Within transition-state theory on optB88-vdW//r²SCAN+rVV10 (no better than guessing on published processes), the initial uptake of MoO2Cl2 after the inhibitor acetylacetone (enol) (100 Pa; a layer with a one-molecule gap in each cell wherever it stays) on bare Co(0001) vs. a-HfO2 (6.7 OH/nm²) (under 10 Pa of precursor) (remark: r2SCAN+rVV10 missed its lab check on sticking probabilities; first steps on ideal surfaces, not a film's selectivity; one patch of a glass that a learned potential made; this approach missed its lab check on selectivity; uptake on Co(0001) may be too high; uptake on HfO2 is rough) is found to have a log10 of the uptake rate on Co(0001) over that on HfO2 (250 °C) of 0.0.